Simulation summary

formula  system  functional  remark  result
polar o-HfO2 with 25% of the cations replaced by Ti  no applied stress, random alloy modelled by one Hf24Ti8O64 SQS, single-domain, axis convention: 1 the longest axis, 3 parallel to P on the fluorite-referenced branch  GGA-PBEsol  not checked against measurements  piezoelectric constant d33 -2.1 pm/V; piezoelectric constant d31 -12.7 pm/V; piezoelectric constant d32 -2.7 pm/V; piezoelectric constant d15 -12.1 pm/V; piezoelectric constant d24 10.6 pm/V; piezoelectric constant d33,f of a clamped film (along c) -5.14 pm/V
polar o-phase of ZrO2 (Pca2_1) with Si substituting 3.12% of the cations and 3.12% of the O sites left vacant without charge compensation  no applied stress, random alloy modelled by one Zr31SiO62 SQS, single-domain, axis convention: 1 the longest axis, 3 parallel to P on the fluorite-referenced branch  r2SCAN+rVV10  not checked against measurements  piezoelectric constant d33 -4.7 pm/V; piezoelectric constant d31 -1.7 pm/V; piezoelectric constant d32 -1.8 pm/V; piezoelectric constant d15 -2.4 pm/V; piezoelectric constant d24 10.6 pm/V; piezoelectric constant d33,f of a clamped film (along c) -5.86 pm/V
La,W-codoped polar orthorhombic HfO2 (Pca2₁) with 12.5% La and 6.25% W on the cation sites  no applied stress, random alloy modelled by one Hf26La4W2O64 SQS, single-domain, axis convention: 1 the longest axis, 3 parallel to P on the fluorite-referenced branch  r²SCAN  not checked against measurements  piezoelectric constant d33 -4.2 pm/V; piezoelectric constant d31 -12.7 pm/V; piezoelectric constant d32 1.6 pm/V; piezoelectric constant d15 -7.7 pm/V; piezoelectric constant d24 3.0 pm/V; piezoelectric constant d33,f of a clamped film (along c) -5.96 pm/V
wurtzite AlN with 16.7% B and 16.7% Y on the cation sublattice  single-domain, fully relaxed Al32B8Y8N48 supercell, one special quasi-random structure  r²SCAN  the same calculation in r2SCAN+rVV10 missed its lab check  piezoelectric constant d33 9.4 pm/V; piezoelectric constant d31 -4.2 pm/V; piezoelectric constant d15 -3.7 pm/V; piezoelectric constant d33,f of a clamped film (along c) 6.20 pm/V